Relaxed structures from a DFT study of these cases:
- an Al vacancy with added H near the interface of amorphous Al2O3 on amorphous InGaZnO4
- an Al vacancy near the interface of amorphous Al2O3 on amorphous InGaZnO4

They can include metastable forms and reference structures, such as a clean host or a free molecule. Learned potentials proposed many of the starting structures, and made any amorphous part.

A periodic cell (Al51Ga20HIn20O158Zn20, charge -2), relaxed in r2SCAN:
270
Lattice="11 0 0 0 11 0 0 0 25.6374" pbc="T T T"
O 7.581 9.487 0.245
O 0.28 9.918 0.246
Ga 8.292 3.748 0.303
In 2.565 3.945 0.495
Zn 6.874 0.246 0.616
Zn 3.6 0.521 0.697
O 5.726 7.185 0.68
Ga 5.693 5.295 1.096
O 8.972 5.323 1.076
In 3.586 7.512 1.083
O 1.388 7.709 1.122
In 9.418 9.091 1.089
O 5.855 3.226 1.183
In 10.951 6.133 1.15
O 3.835 5.391 1.311
O 3.08 2.201 1.618
O 9.062 2.653 1.595
Zn 10.963 2.875 1.639
O 3.362 9.754 1.558
O 0.41 0.961 1.741
Zn 1.493 9.636 1.83
O 5.654 0.3 2.175
O 0.917 4.448 2.169
O 9.685 7.506 2.532
Ga 5.817 2.074 2.562
O 8.861 10.517 2.591
O 6.412 5.537 2.879
Zn 8.462 5.778 2.943
Ga 10.438 0.285 3.139
O 4.37 7.695 3.088
Ga 2.882 1.993 3.413
In 4.384 9.879 3.422
Zn 8.849 2.811 3.513
O 0.466 9.695 3.498
O 1.141 6.69 3.674
O 7.172 1.952 3.805
O 4.627 2.651 3.883
Ga 10.809 7.932 3.947
Zn 5.032 4.668 4.018
Ga 1.356 4.836 3.952
O 2.955 0.305 4.075
O 9.313 4.511 4.229
O 1.665 2.956 4.344
Zn 2.958 7.086 4.287
In 6.107 7.337 4.294
O 6.18 9.414 4.351
In 7.605 10.912 4.361
O 10.088 1.469 4.473
O 3.224 5.144 4.544
O 7.985 6.899 5.024
Zn 1.694 10.131 5.01
O 3.072 8.806 5.126
Ga 5.704 2.344 5.523
O 6.2 4.142 5.539
Zn 0.081 2.813 5.621
O 10.727 8.049 5.735
O 0.812 4.821 5.834
O 8.934 10.128 5.769
O 6.626 0.867 6.032
In 8.292 4.972 5.958
O 5.103 6.76 6.085
In 2.757 3.942 6.308
O 4.099 2.235 6.534
Zn 0.336 6.458 6.708
In 8.776 8.206 6.676
O 0.993 10.65 6.739
In 3.971 8.252 6.942
In 9.946 0.43 7.029
Zn 2.748 0.825 7.106
O 1.453 2.458 7.141
O 9.692 2.556 7.078
Zn 5.63 5.316 7.377
O 9.465 6.217 7.36
O 4.176 10.334 7.369
O 1.839 7.551 7.569
O 7.006 8.745 7.736
O 7.449 4.435 7.791
In 6.362 10.796 7.772
Ga 0.919 9.153 7.861
O 3.94 4.441 7.951
O 8.369 0.358 8.448
O 10.183 8.888 8.427
In 8.026 2.555 8.539
Ga 4.328 2.678 8.524
O 6.009 1.91 8.61
In 0.237 3.048 8.761
Zn 8.574 5.511 9.021
O 4.208 8.238 9.041
O 3.273 1.144 9.078
O 10.892 0.968 9.183
O 5.901 6 9.259
Ga 3.866 10.12 9.31
O 1.956 9.685 9.359
O 9.47 3.823 9.637
Zn 2.288 7.462 9.553
In 6.341 8.051 9.59
O 5.659 10.429 9.824
Zn 1.581 0.503 9.976
O 1.626 3.919 10.014
Ga 10.008 7.928 10.054
O 8.357 7.059 10.169
O 0.486 6.891 10.322
In 9.336 0.208 10.418
O 4.478 3.365 10.378
Ga 4.716 5.225 10.405
Zn 5.969 1.345 10.542
O 7.896 1.776 10.63
O 3.211 6.343 10.801
Ga 2.809 3.023 11.182
O 9.813 9.361 11.234
O 2.084 1.402 11.571
In 1.172 5.353 11.65
In 9.128 3.074 11.704
O 6.01 8.315 11.663
O 3.53 9.368 11.753
Ga 4.324 7.482 11.941
Zn 7.439 6.485 12.039
O 5.416 5.826 12.068
O 10.108 1.052 12.234
O 5.251 1.061 12.269
O 10.958 3.665 12.33
Zn 5.323 10.114 12.333
O 8.106 4.71 12.469
O 2.786 4.182 12.589
Ga 0.836 1.25 12.89
Ga 9.917 8.943 13.063
O 8.348 7.873 13.176
Ga 2.389 9.152 13.229
O 0.669 8.28 13.26
Zn 4.344 4.84 13.48
O 3.375 7.422 13.485
O 0.496 5.646 13.637
Ga 5.965 1.933 13.668
O 7.841 2.17 13.67
O 1.526 10.774 13.773
O 5.861 3.732 13.989
Al 7.691 4.045 14.054
Al 10.993 4.022 14.136
O 6.321 10.126 14.121
O 0.595 2.285 14.375
Ga 7.179 8.511 14.409
O 9.57 10.141 14.432
Al 0.596 7.06 14.613
In 9.35 1.222 14.85
O 9.348 3.758 14.907
O 7.361 5.51 15.09
O 3.054 9.273 15.09
O 4.128 5.712 15.339
Al 3.635 7.548 15.307
O 5.332 1.436 15.378
O 10.186 7.514 15.433
O 5.751 7.616 15.355
H 8.151 5.87 15.541
Al 1.861 10.492 15.531
O 1.967 6.782 15.66
Al 6.205 10.926 15.714
O 3.052 3.39 15.75
O 0.688 4.258 15.934
Al 9.776 9.091 15.927
Al 2.437 5.061 16.021
Al 5.779 5.81 15.982
Al 1.35 2.519 16.076
O 8 8.749 16.125
O 7.832 0.443 16.215
O 2.215 1.008 16.267
Al 4.605 2.793 16.372
O 0.389 9.846 16.357
O 10.491 1.938 16.618
Al 9.7 3.631 16.762
O 5.707 4.158 16.821
O 5.512 9.782 16.862
Al 6.57 8.261 17.028
O 8.002 2.843 17.331
O 8.893 5.125 17.342
O 3.88 7.693 17.28
O 6.574 6.462 17.494
Al 7.268 4.413 17.671
O 2.704 10.213 17.746
Al 7.881 1.189 17.811
O 2.468 5.228 17.803
Al 4.14 9.329 17.843
O 4.29 1.956 17.892
O 1.56 2.608 18.037
Al 0.931 9.646 18.045
Al 2.63 1.075 18.113
Al 2.659 6.896 18.305
O 10.38 3.557 18.548
O 1.326 8.002 18.512
Al 10.872 1.816 18.621
O 10.162 9.152 18.603
O 6.47 0.56 18.67
Al 1.154 4.318 18.672
O 0.841 0.245 18.846
O 9.293 0.862 18.811
O 6.827 8.563 18.781
O 0.16 5.795 18.975
Al 9.459 5.106 19.163
Al 7.212 6.808 19.205
Al 10.668 7.497 19.271
O 7.388 4.799 19.406
O 8.944 6.874 19.42
Al 5.1 1.561 19.452
O 4.549 9.369 19.637
Al 9.457 10.345 19.688
Al 6.376 10.018 19.81
O 3.331 0.944 19.875
O 3.419 6.773 19.916
O 1.92 4.237 20.344
O 5.928 6.462 20.415
O 0.452 1.945 20.457
O 5.949 2.839 20.462
O 7.974 10.245 20.561
Al 0.958 0.231 20.723
Al 4.813 7.813 20.741
Al 6.134 4.674 20.797
O 5.542 0.397 20.889
O 9.749 4.733 20.926
O 2.07 9.798 20.867
Al 3.749 10.535 20.922
Al 2.937 5.513 21.047
O 0.096 7.55 21.009
O 10.43 10.411 21.115
Al 1.308 3.019 21.482
O 6.16 8.843 21.506
O 4.364 4.627 21.652
Al 6.577 1.7 21.807
Al 0.019 5.829 21.763
Al 1.652 8.202 21.773
O 3.587 8.215 22.025
O 1.788 6.292 22.135
O 8.255 2.356 22.239
Al 7.579 9.646 22.16
O 7.18 4.873 22.318
Al 8.864 4.207 22.367
O 2.697 2.475 22.518
O 0.997 0.497 22.556
O 0.421 3.982 22.628
O 3.851 10.935 22.749
Al 4.138 3.411 22.919
Al 10.605 10.266 22.888
O 6.98 0.134 23.027
O 9.048 9.099 23.011
O 5.614 2.457 23.12
O 9.783 5.967 23.08
Al 2.471 0.87 23.324
O 0.762 8.881 23.289
Al 4.143 7.909 23.645
Al 6.583 5.768 23.726
O 5.027 6.446 23.662
Al 5.335 10.825 23.712
Al 9.278 7.481 23.767
Al 8.688 1.728 23.859
O 9.987 0.543 24.199
O 9.304 3.55 24.198
O 7.583 7.176 24.207
Al 0.092 3.937 24.319
O 5.355 9.132 24.273
O 4.058 3.51 24.688
O 2.824 8.045 24.768
O 2.163 0.54 24.987
Al 5.708 2.67 25.01
Al 1.043 8.399 25.017
O 6.692 4.61 25.106
O 5.172 0.841 25.162
O 7.489 1.96 25.17
O 0.994 5.148 25.204
O 10.26 7.676 25.237
Al 6.561 8.226 25.218
O 0.577 2.58 25.341
Al 0.452 0.749 25.511

A periodic cell (Al51Ga20HIn20O158Zn20), relaxed in r2SCAN:
270
Lattice="11 0 0 0 11 0 0 0 25.6374" pbc="T T T"
O 7.594 9.476 0.234
O 0.282 9.908 0.245
Ga 8.3 3.73 0.311
In 2.579 3.943 0.499
Zn 6.913 0.234 0.672
Zn 3.555 0.532 0.676
O 5.728 7.179 0.67
Ga 5.703 5.291 1.083
O 8.983 5.309 1.074
In 3.594 7.511 1.084
O 1.401 7.71 1.125
In 9.425 9.087 1.083
O 5.864 3.218 1.184
In 10.962 6.129 1.15
O 3.848 5.384 1.318
O 3.083 2.192 1.635
O 9.069 2.647 1.623
Zn 10.975 2.872 1.642
O 3.363 9.793 1.583
O 0.397 0.951 1.754
Zn 1.486 9.637 1.838
O 0.933 4.448 2.167
O 5.812 0.281 2.327
O 9.666 7.509 2.526
Ga 5.829 2.098 2.583
O 8.831 10.548 2.561
O 6.411 5.538 2.876
Zn 8.46 5.776 2.932
Ga 10.405 0.29 3.149
O 4.348 7.696 3.091
Ga 2.867 2.008 3.433
Zn 8.875 2.825 3.537
O 0.435 9.7 3.497
In 4.328 9.88 3.468
O 1.099 6.691 3.678
O 7.168 2.053 3.857
O 4.617 2.671 3.892
Zn 5.005 4.686 3.988
Ga 1.344 4.846 3.96
Ga 10.774 7.941 3.951
O 2.933 0.338 4.141
O 9.346 4.53 4.239
Zn 2.915 7.099 4.264
In 6.082 7.329 4.303
In 7.468 10.92 4.25
O 1.646 2.979 4.357
O 10.104 1.444 4.547
O 6.083 9.4 4.457
O 3.214 5.165 4.56
O 7.965 6.904 5.028
Zn 1.633 10.157 5.027
O 2.999 8.816 5.113
Ga 5.714 2.395 5.521
O 6.173 4.21 5.559
Zn 0.113 2.879 5.653
O 10.693 8.088 5.742
O 8.815 10.115 5.67
O 0.829 4.872 5.869
O 6.63 0.91 6.023
In 8.311 4.99 5.957
O 5.072 6.787 6.108
In 2.771 4.022 6.362
O 4.116 2.311 6.567
Zn 0.321 6.51 6.723
In 8.74 8.23 6.655
O 0.901 10.721 6.741
In 9.828 0.51 6.79
In 3.922 8.285 6.917
Zn 2.731 0.89 7.07
O 9.7 2.632 7.083
O 1.473 2.519 7.182
Zn 5.645 5.343 7.348
O 4.162 10.376 7.312
O 9.444 6.245 7.376
O 1.792 7.63 7.588
In 6.397 10.815 7.738
O 7.437 4.453 7.789
O 7.009 8.774 7.752
Ga 0.852 9.235 7.875
O 3.969 4.49 8.029
O 8.418 0.421 8.407
Ga 4.341 2.69 8.544
O 10.136 8.914 8.458
In 8.031 2.576 8.557
O 6.019 1.917 8.656
In 0.204 3.09 8.783
Zn 8.528 5.557 9.023
O 4.183 8.289 9.025
O 3.285 1.149 9.07
O 5.904 6.043 9.242
Ga 3.864 10.191 9.221
O 10.911 1.082 9.356
O 1.948 9.734 9.356
Zn 2.26 7.57 9.561
In 6.31 8.105 9.59
O 9.411 3.872 9.673
O 5.662 10.418 9.795
Zn 1.611 0.541 10.006
O 1.592 3.998 10.016
Ga 9.965 7.981 10.077
O 8.329 7.09 10.21
Ga 4.643 5.246 10.296
O 4.435 3.384 10.402
O 0.475 7.003 10.395
In 9.36 0.265 10.452
Zn 5.973 1.305 10.554
O 7.901 1.775 10.674
O 3.181 6.388 10.757
Ga 2.753 3.088 11.186
O 9.791 9.416 11.282
O 2.091 1.451 11.605
In 1.101 5.418 11.64
In 9.055 3.135 11.749
O 5.998 8.289 11.693
O 3.511 9.326 11.822
Ga 4.279 7.479 11.934
O 5.376 5.817 12.01
Zn 7.407 6.525 12.046
O 5.238 1.014 12.27
O 10.916 3.707 12.289
Zn 5.293 10.082 12.408
O 10.057 1.051 12.463
O 2.724 4.283 12.578
O 8.077 4.782 12.587
Ga 0.86 1.243 12.93
Ga 9.877 9.024 13.1
O 8.396 7.841 13.259
Ga 2.355 9.105 13.269
Zn 4.3 4.908 13.449
O 3.321 7.338 13.488
O 0.578 8.3 13.458
Ga 5.885 1.95 13.661
O 7.748 2.193 13.698
O 0.418 5.671 13.67
O 1.536 10.751 13.783
O 5.778 3.763 13.891
Al 0.031 4.003 14.101
Al 7.673 4.028 14.148
O 6.336 10.103 14.153
O 0.824 2.396 14.322
Ga 7.202 8.497 14.459
O 9.564 10.066 14.583
Al 0.58 7.024 14.703
In 9.299 1.199 14.791
O 9.412 3.669 14.838
O 3.098 9.245 15.075
O 4.084 5.691 15.349
Al 3.629 7.518 15.315
O 5.783 7.538 15.341
O 5.316 1.454 15.391
O 7.263 5.081 15.494
Al 1.908 10.471 15.529
O 1.956 6.777 15.713
Al 6.197 10.94 15.732
O 3.041 3.381 15.796
O 10.234 7.379 15.822
O 0.668 4.262 15.977
Al 5.706 5.758 16.04
Al 1.384 2.498 16.063
Al 2.429 5.043 16.061
O 7.825 0.453 16.218
H 9.716 6.644 16.245
O 8.025 8.679 16.177
Al 9.772 9.118 16.171
O 2.233 0.978 16.281
O 0.479 9.734 16.33
Al 4.572 2.776 16.44
O 10.546 1.903 16.547
Al 9.804 3.631 16.686
O 5.53 9.749 16.852
O 5.577 4.142 16.989
Al 6.567 8.22 17.039
O 8.08 2.913 17.231
O 9.107 5.218 17.261
O 3.898 7.67 17.285
Al 7.352 4.536 17.405
O 6.573 6.449 17.514
Al 7.887 1.27 17.785
O 2.46 5.219 17.835
O 2.739 10.18 17.751
O 4.273 1.88 17.916
Al 4.178 9.305 17.86
O 1.564 2.583 18.044
Al 1 9.618 18.024
Al 2.632 1.04 18.133
Al 2.682 6.883 18.329
O 10.112 9.139 18.433
O 10.374 3.535 18.527
O 1.321 7.976 18.53
Al 10.884 1.795 18.598
O 6.497 0.582 18.652
Al 1.163 4.28 18.683
O 0.845 0.206 18.814
O 9.303 0.866 18.761
O 6.843 8.546 18.782
O 0.15 5.766 18.989
Al 9.428 5.063 19.177
Al 7.227 6.783 19.199
Al 10.666 7.481 19.244
O 7.482 4.795 19.279
O 8.965 6.881 19.416
Al 5.115 1.543 19.463
O 4.576 9.347 19.64
Al 9.462 10.338 19.624
Al 6.401 10.01 19.799
O 3.309 0.916 19.91
O 3.443 6.754 19.929
O 0.456 1.914 20.434
O 1.901 4.227 20.356
O 5.956 6.413 20.398
O 5.997 2.816 20.452
O 8.002 10.248 20.543
Al 0.995 0.198 20.689
Al 6.193 4.631 20.736
Al 4.854 7.783 20.75
O 2.097 9.758 20.849
O 5.556 0.375 20.876
O 9.753 4.713 20.93
Al 3.773 10.504 20.938
Al 2.966 5.478 21.048
O 0.131 7.504 20.979
O 10.474 10.325 21.036
Al 1.306 2.979 21.483
O 6.201 8.812 21.485
O 4.381 4.58 21.635
Al 6.597 1.673 21.813
Al 0.04 5.775 21.788
Al 1.696 8.188 21.776
O 3.619 8.206 22.025
O 1.803 6.281 22.121
Al 7.599 9.633 22.147
O 8.271 2.33 22.242
O 7.199 4.847 22.29
Al 8.871 4.168 22.381
O 1.002 0.468 22.512
O 2.695 2.456 22.52
O 0.421 3.965 22.623
Al 10.617 10.238 22.846
O 3.87 10.922 22.761
Al 4.15 3.38 22.918
O 6.991 0.114 23.022
O 9.073 9.079 22.982
O 5.616 2.407 23.128
O 9.797 5.955 23.075
Al 2.469 0.845 23.306
O 0.778 8.858 23.268
O 5.037 6.425 23.636
Al 6.593 5.746 23.703
Al 4.164 7.898 23.651
Al 5.352 10.822 23.743
Al 9.286 7.466 23.767
Al 8.697 1.701 23.865
O 10.003 0.52 24.172
O 9.312 3.534 24.197
O 7.59 7.159 24.194
Al 0.099 3.919 24.325
O 5.373 9.119 24.268
O 4.066 3.481 24.69
O 2.837 8.042 24.767
O 2.143 0.523 24.966
Al 5.719 2.65 25.022
Al 1.052 8.393 25.013
O 6.7 4.593 25.093
O 5.193 0.813 25.221
O 7.506 1.943 25.181
O 1.005 5.135 25.198
O 10.275 7.665 25.23
Al 6.577 8.213 25.212
O 0.57 2.563 25.347
Al 0.438 0.734 25.51

A periodic cell (Al51Ga20HIn20O158Zn20), relaxed in r2SCAN:
270
Lattice="11 0 0 0 11 0 0 0 25.6374" pbc="T T T"
O 7.588 9.486 0.241
O 0.278 9.916 0.247
Ga 8.296 3.736 0.316
In 2.569 3.951 0.507
Zn 6.918 0.246 0.671
Zn 3.554 0.536 0.686
O 5.726 7.185 0.683
Ga 5.697 5.296 1.096
O 8.984 5.31 1.082
In 3.59 7.514 1.085
O 1.396 7.716 1.129
In 9.421 9.091 1.083
O 5.855 3.219 1.192
In 10.959 6.135 1.152
O 3.842 5.389 1.323
O 3.083 2.198 1.635
O 9.068 2.646 1.62
Zn 10.971 2.879 1.643
O 3.368 9.793 1.584
O 0.403 0.961 1.756
Zn 1.491 9.644 1.834
O 0.933 4.452 2.163
O 5.821 0.279 2.332
O 9.667 7.513 2.526
Ga 5.834 2.097 2.586
O 8.835 10.556 2.55
O 6.415 5.534 2.883
Zn 8.467 5.781 2.942
Ga 10.411 0.289 3.144
O 4.354 7.694 3.088
Ga 2.872 2.006 3.431
Zn 8.879 2.823 3.534
O 0.44 9.701 3.491
In 4.341 9.876 3.466
O 1.106 6.694 3.671
O 7.174 2.055 3.858
O 4.621 2.67 3.892
Ga 10.78 7.943 3.945
Zn 5.014 4.68 3.995
Ga 1.351 4.851 3.953
O 2.945 0.335 4.131
O 9.361 4.524 4.237
In 7.475 10.913 4.239
O 1.653 2.983 4.348
Zn 2.922 7.099 4.258
In 6.088 7.322 4.302
O 10.114 1.441 4.539
O 6.095 9.389 4.451
O 3.221 5.165 4.551
O 7.975 6.891 5.02
Zn 1.649 10.15 5.012
O 3.016 8.813 5.109
Ga 5.719 2.381 5.515
Zn 0.112 2.891 5.633
O 6.18 4.197 5.565
O 8.838 10.105 5.641
O 10.705 8.081 5.736
O 0.839 4.873 5.861
O 6.618 0.883 6
In 8.324 4.979 5.955
O 5.082 6.776 6.106
In 2.78 4.012 6.341
O 4.117 2.294 6.553
In 8.751 8.227 6.643
Zn 0.333 6.508 6.719
O 0.926 10.71 6.723
In 9.857 0.505 6.76
In 3.931 8.273 6.915
O 9.7 2.629 7.048
Zn 2.735 0.877 7.066
O 1.482 2.513 7.154
Zn 5.652 5.328 7.348
O 4.163 10.363 7.318
O 9.457 6.236 7.367
O 1.808 7.625 7.577
O 7.014 8.761 7.737
In 6.39 10.8 7.721
O 7.451 4.445 7.788
Ga 0.87 9.232 7.867
O 3.969 4.477 8.011
O 8.423 0.395 8.349
O 10.15 8.902 8.436
In 8.045 2.554 8.52
Ga 4.348 2.681 8.522
O 6.027 1.906 8.616
In 0.233 3.068 8.757
Zn 8.562 5.523 9.017
O 4.191 8.275 9.025
O 3.288 1.149 9.067
O 10.934 1.036 9.247
O 5.904 6.029 9.234
Ga 3.865 10.178 9.23
O 1.954 9.723 9.357
O 9.451 3.833 9.64
Zn 2.275 7.546 9.551
In 6.327 8.086 9.575
O 5.665 10.417 9.788
Zn 1.606 0.538 10.001
O 1.61 3.939 10.038
Ga 9.989 7.937 10.04
O 8.344 7.06 10.181
Ga 4.67 5.232 10.314
O 0.49 6.935 10.335
In 9.382 0.207 10.354
O 4.474 3.368 10.383
Zn 5.99 1.312 10.523
O 7.917 1.729 10.608
O 3.198 6.372 10.765
Ga 2.806 3.042 11.182
O 9.797 9.374 11.225
O 2.121 1.418 11.612
In 1.163 5.393 11.632
In 9.108 3.046 11.69
O 6.007 8.294 11.666
O 3.53 9.34 11.801
Ga 4.305 7.48 11.927
O 5.404 5.81 12.015
Zn 7.438 6.491 12.016
O 5.272 1.042 12.25
O 10.122 1.058 12.265
O 10.906 3.732 12.328
Zn 5.305 10.103 12.359
O 8.108 4.715 12.459
O 2.788 4.236 12.574
Ga 0.861 1.212 12.913
Ga 9.905 8.97 13.039
O 8.371 7.848 13.198
O 0.641 8.274 13.293
Ga 2.376 9.125 13.254
Zn 4.353 4.87 13.458
O 3.373 7.368 13.486
Ga 5.957 1.938 13.649
O 0.515 5.643 13.649
O 7.832 2.178 13.658
O 1.533 10.748 13.803
O 5.859 3.748 13.951
Al 7.7 4.044 14.048
Al 10.997 4.024 14.145
O 6.321 10.111 14.118
O 0.657 2.326 14.342
Ga 7.179 8.499 14.408
O 9.57 10.117 14.447
Al 0.586 7.053 14.633
In 9.335 1.205 14.828
O 9.352 3.754 14.896
O 7.364 5.498 15.087
O 3.073 9.243 15.084
O 4.131 5.693 15.34
Al 3.659 7.528 15.312
O 5.33 1.438 15.356
O 5.752 7.598 15.351
H 8.151 5.856 15.543
O 10.219 7.478 15.555
Al 1.895 10.468 15.565
O 1.974 6.77 15.652
Al 6.194 10.921 15.708
O 3.05 3.384 15.751
O 0.677 4.254 15.952
Al 2.437 5.048 16.029
Al 5.783 5.791 15.983
Al 9.78 9.088 15.956
Al 1.358 2.509 16.066
O 8.007 8.727 16.122
O 7.825 0.433 16.204
O 2.229 1.004 16.262
Al 4.597 2.776 16.375
O 0.403 9.822 16.358
O 10.5 1.921 16.58
Al 9.721 3.617 16.745
O 5.712 4.136 16.809
O 5.517 9.767 16.857
Al 6.572 8.245 17.029
O 8.015 2.829 17.314
O 8.895 5.104 17.347
O 3.893 7.675 17.282
O 6.583 6.44 17.491
Al 7.263 4.388 17.672
O 2.707 10.189 17.709
Al 7.885 1.172 17.809
O 2.465 5.219 17.808
Al 4.15 9.314 17.849
O 4.295 1.937 17.891
O 1.559 2.592 18.033
Al 0.941 9.625 18.048
Al 2.635 1.06 18.115
Al 2.681 6.881 18.319
O 10.376 3.534 18.541
O 1.333 7.976 18.509
Al 10.88 1.794 18.621
O 10.163 9.128 18.589
O 6.477 0.544 18.668
Al 1.162 4.292 18.675
O 0.858 0.226 18.837
O 9.306 0.835 18.79
O 6.84 8.544 18.779
O 0.153 5.767 18.98
Al 9.448 5.068 19.174
Al 7.205 6.787 19.207
Al 10.677 7.475 19.25
O 7.399 4.779 19.406
O 8.952 6.851 19.418
Al 5.105 1.543 19.456
O 4.555 9.351 19.635
Al 9.458 10.324 19.685
Al 6.383 9.999 19.818
O 3.334 0.921 19.871
O 3.427 6.755 19.927
O 1.911 4.228 20.35
O 0.453 1.929 20.45
O 5.928 6.438 20.414
O 5.95 2.821 20.469
O 7.981 10.238 20.567
Al 0.969 0.213 20.718
Al 6.132 4.652 20.809
Al 4.821 7.798 20.752
O 5.544 0.377 20.889
O 9.736 4.721 20.937
O 2.084 9.783 20.864
Al 3.765 10.523 20.937
O 0.115 7.511 20.994
Al 2.946 5.492 21.053
O 10.449 10.37 21.1
Al 1.307 2.998 21.487
O 6.172 8.825 21.494
O 4.363 4.603 21.662
Al 6.574 1.678 21.819
Al 0.024 5.787 21.795
Al 1.673 8.206 21.787
O 3.595 8.21 22.031
O 1.788 6.292 22.128
O 8.249 2.343 22.246
Al 7.578 9.636 22.17
O 7.172 4.859 22.327
Al 8.846 4.183 22.387
O 0.995 0.488 22.542
O 2.693 2.465 22.522
O 0.424 3.985 22.625
O 3.861 10.932 22.767
Al 4.138 3.389 22.935
Al 10.604 10.257 22.886
O 6.979 0.125 23.037
O 9.054 9.088 23.007
O 5.605 2.419 23.14
O 9.777 5.962 23.08
Al 2.466 0.858 23.321
O 0.766 8.871 23.282
Al 6.579 5.762 23.737
O 5.022 6.436 23.658
Al 4.153 7.909 23.655
Al 9.274 7.474 23.777
Al 5.34 10.831 23.752
Al 8.683 1.712 23.866
O 9.988 0.533 24.194
O 9.305 3.541 24.196
O 7.581 7.17 24.212
Al 0.093 3.929 24.325
O 5.364 9.128 24.275
O 4.057 3.489 24.703
O 2.829 8.053 24.772
O 2.143 0.533 24.98
Al 5.709 2.655 25.034
Al 1.046 8.399 25.02
O 6.694 4.604 25.116
O 5.188 0.82 25.23
O 7.497 1.955 25.187
O 0.999 5.146 25.198
O 10.27 7.669 25.236
Al 6.566 8.226 25.226
O 0.569 2.574 25.347
Al 0.436 0.746 25.517
